Calculated properties

r²SCAN run on GB diffusion of O in the Σ5 (310)[001] symmetric tilt GB of fcc Au (remark: this method missed its lab check) finished: migration barrier of the interstitial O (along [001]) = 0.32 eV, migration barrier of the interstitial O (along [1-30]) = 0.58 eV
r²SCAN run on diffusion of oxygen along a Σ7 (321)[-111] symmetrical tilt grain boundary in face-centered cubic iridium (remark: this method missed its lab check) finished: migration barrier of the interstitial O (along [-111]) = 1.00 eV, migration barrier of the interstitial O (along [1-45]) = 1.35 eV